DFT results

ordered Sn$_{0.25}$Si$_{0.25}$Ge$_{0.5}$ (P$\bar{4}$m2)
functional: revPBE
remark: doubtful: it includes the strain energy of another functional's geometry
energy of mixing from SiGe and SnGe in the F-43m structure: 47.84 meV/atom

ordered Sn$_{0.125}$Si$_{0.375}$Ge$_{0.5}$ (P$\bar{4}$3m)
functional: PW91
energy of mixing from SiGe and SnGe in the F-43m structure: 38.77 meV/atom